First-principles data

At the rev-vdW-DF2 level, Rh(hfac)(CO)2 adsorbed on Rh(211) precovered with 5.6 CH3 per nm² (1.78 nm² cell, hfac: hexafluoroacetylacetonate) shows a shortest Rh(adsorbate)–Rh(surface) bond length of 2.61 Å, a shortest C–Rh bond length between adsorbate and surface of 1.99 Å, a Rh–C bond length in the adsorbate of 2.00 Å, a length of the longest C-O bond within the adsorbed species of 1.31 Å, a Rh–O bond length in the adsorbate of 2.07 Å and a length of the longest C-C bond within the adsorbed species of 1.55 Å.
According to rev-vdW-DF2, RhCl(CO)2 adsorbed on Si-terminated RhSi(011) (MnP type, axes b < a < c) carrying 20.2 preadsorbed Rh per nm² (cell cross-section 1.58 nm^2) (remark: the surface itself rearranges; an adsorbed state may be short-lived; it may split as it lands) has a shortest Rh(adsorbate)–Rh(surface) bond length of 2.66 Å, a shortest C–Rh bond length between adsorbate and surface of 1.98 Å, a shortest Cl–Rh bond length between adsorbate and surface of 2.45 Å, a length of the longest Rh-C bond within the adsorbed species of 2.10 Å, a length of the longest C-O bond within the adsorbed species of 1.19 Å and a Rh–Cl bond length in the adsorbate of 2.71 Å.